DFT results

interstitial hydrogen in amorphous indium gallium zinc oxide (In:Ga:Zn = 1:3:6), Fermi level at the conduction band minimum, against ½H2
functional: DD-PBE0
remark: a learned potential made the glass; not checked against measurements
standard deviation among samples of the formation energy at the energetically most favorable site, charge +1: 0.12 eV
inter-sample SD of ΔE<sub>f</sub> at the energetically preferred site in the -1 charge state (only the hydride included in the -1 state): 0.35 eV

a-Si<sub>3</sub>N<sub>4</sub> with 4.3 NH<sub>2</sub>/nm² and 4.3 NH/nm², tetrakis(dimethylamido)hafnium adsorbed on a full inhibitor layer of pivalic acid (bound by tBuCOOH + NH2* → C5H9O2* + NH3; 3.4 per nm²), less one molecule per cell,, 1.16 nm² cell
functional: ωB97M-V//r2SCAN+rVV10
remark: not checked against measurements; one patch of a glass that a learned potential made; the slab has a lower form
molecular adsorption energy, E(surface + molecule) − E(surface) − E(molecule): -0.84 eV